Computed values

r2SCAN run on BiSeO (I4/mmm) finished: volume = 21 Å³/atom
r2SCAN run on WMoRhRu (Pmmm, #47) finished: volume = 15 Å³/atom